CdMn2Br6 (P-31m); LAK; largest on-site spin moment 4.520 Bohr magnetons
Ca3 Cu1 In3 Si2 (No. 189), (10-10) surface, 6.2 Å thick film; r2SCAN; surface energy σ 1.02 J/m^2
Cu1 Mg1 Pd2 (No. 123), neutral Pd-site vacancy, calculated in a cell of 32 atoms; mBEEF; density of states within about 0.4 eV of the Fermi energy 0.267 states/eV per atom
Nb3VN4 (P3m1), neutral N vacancy (site 3 of 4), 32-atom cell, from the pure elements; PBEsol; defect formation enthalpy ΔH_f 3.01 eV
copper(II) molybdate-III (No. 2); Hartree-Fock (remark: not the ground state); largest on-site spin moment 0.937 Bohr magnetons
F6 Pd1 Rb2 (No. 225), (1 1 1) surface, 14.8 Å thick film; HSE06; EA 3.88 eV
Cd1 Cl2 F1 K1 (No. 11), neutral K-site vacancy, calculated in a cell of 30 atoms; HSE06; net spin magnetic moment per cell 1 Bohr magnetons
Ga4 La1 Ni1 Ru2 (No. 166); HSE12s; density of states within about 0.2 eV of the Fermi energy 0.418 states/eV per atom
Ge1 Se6 Sn2 (No. 12), free-standing 2D crystal, 2-layer-thick film; rev-vdW-DF2; calculated minimum vertical band gap 0.194 eV
B1 Ca1 Si1 (No. 187), C-for-B substitution, 12.5% C doping; rMS-RPBEl; density of states within about 0.4 eV of the Fermi energy 0.324 states/eV per atom
C3 Nb2 Ti2 (No. 12); r²SCAN+SOC (remark: doubtful: it includes the strain energy of another functional's geometry); enthalpy of formation -0.87 eV per atom
Au1 Ba2 P1 (No. 166), neutral interstitial H, calculated in a cell of 28 atoms; r²SCAN+D3(BJ)-ATM; calculated widest gap in the density of states around E_F 0.863 eV; calculated energy gap between occupied and unoccupied states 0.000 eV